DFT results

[SCAN+rVV10] SrPt3Si2 [#194], (10-10) face, t_film = 10.9 Å (remark: doubtful: it includes the strain energy of another functional's geometry): surface formation energy = 1.9 J m-2